Simulation summary

formula, symmetry, system, method, result
GaGe2LiRh4, P4/mmm, -, LDA (VWN), average DOS within approximately ±0.2 eV of the Fermi level 0.431 states/eV per atom
Mg2CoSn, P63/mmc, -0.5% biaxial strain in the (0001) plane, MVS, average DOS within approximately ±0.2 eV of the Fermi level 0.491 states/eV per atom
BiNb2Ni, P21/m, -, HISS, average DOS within approximately ±0.2 eV of the Fermi level 0.484 states/eV per atom
Co2IrMo4Rh, P4/mmm, -, HSE06 hybrid DFT, average DOS within approximately ±0.2 eV of the Fermi level 0.374 states/eV per atom; G_VRH 155.5 GPa; isotropic Young's modulus in the Voigt–Reuss–Hill (VRH) scheme 398.6 GPa; C11 432.2 GPa; C12 289.6 GPa; C13 190.0 GPa